Simulation summary

Ca₃S₄Sr (space group Cmmm) by LDA (remark: doubtful: it includes the strain energy of another functional's geometry) → formation energy per atom -2.31 eV/atom
SrBaBr2 (space group R-3m), on the lattice of SrCaBr2 by r²SCAN-L → mean density of states in a window of roughly ±0.2 eV centred on EF 0.648 states/eV per atom, average vF 3.559 10⁵ m/s
CN₄Si₂ (space group Aea2) by r²SCAN+D4 → lowest optical-branch frequency at the BZ center (negative for an imaginary mode) 96.03 cm⁻¹, mean electronic dielectric constant ε∞ 3.348, zero-frequency electronic refractive index (directional average) 1.830
Ba₅OSSb₂ (space group P4/mmm) by r²SCAN → formation energy per atom -1.87 eV/atom
Au₂I₄RbTl (space group I222) by SevenNet-0 (machine-learned potential) → formation energy per atom -0.71 eV/atom
ClGeSr (space group R3̄m) by PET-MAD-S 1.6 (machine-learned potential) → Voigt–Reuss–Hill shear modulus 13.57 GPa, VRH-averaged elastic modulus E 33.74 GPa, elastic modulus C11 58.79 GPa, elastic modulus C12 22.55 GPa, elastic modulus C13 12.59 GPa, elastic modulus C33 19.36 GPa
CCdY₃ (space group Pm3̄m), at the lattice parameters of MgY₃C by PBEsol (remark: doubtful: the average over energy may be far from the value at the Fermi level itself, and can even change the other way) → mean density of states in a window of roughly ±0.2 eV centred on EF 1.413 states/eV per atom
Zr2Ag3 (space group P4/nmm), -2% biaxial strain in the (100) plane by PBEsol (remark: without LO-TO splitting) → top zone-centre optical mode 222 cm⁻¹